DFT results

| formula | space group | method | result |
|---|---|---|---|
| orthorhombic MnGeTeO₆ | Pna2₁, No. 33 | r²SCAN+U+rVV10 | atomic volume 11.8 Å^3/atom |
| monoclinic Cs₃SiSe₃(001) | C2/m, No. 12 | DFT-r2SCAN | surface energy per unit area 0.27 J m⁻² |